Q: What does r2SCAN+rVV10 give for C8H10N4O2 (space group No. 2)?
A: The N 2p orbital occupancy per atom is 2.7 and the VBM-referenced center of mass of the occupied N 2p partial DOS is -5.28 eV.

Task: estimate the r2SCAN+U result for potassium molybdenum oxide (KMo5O13) (space group No. 4).
Answer: K 3p orbital occupancy per atom 6.0, VBM-referenced center of mass of the occupied K 3p partial DOS -12.85 eV, Mo 4d orbital occupancy per atom 3.5, VBM-referenced center of mass of the occupied Mo 4d partial DOS -5.00 eV, O 2p orbital occupancy per atom 4.8 and VBM-referenced center of mass of the occupied O 2p partial DOS -4.22 eV

Q: What does DFT-r2SCAN give for ZrAg2SeS2 (space group No. 12)?
A: The Ag 4d orbital occupancy per atom is 9.8, the VBM-referenced center of mass of the occupied Ag 4d partial DOS is -3.77 eV, the Zr 4d orbital occupancy per atom is 2.7, the Se 4p orbital occupancy per atom is 4.7, the VBM-referenced center of mass of the occupied Se 4p partial DOS is -2.89 eV and the S 3p orbital occupancy per atom is 4.7.

Q: What does DFT-r2SCAN give for intermetallic Cu5Zn5Ga2 (space group No. 166)?
A: The Ga 4p orbital occupancy per atom is 3.3 and the centre of gravity of the occupied Ga 4p states with respect to the Fermi energy is -3.51 eV.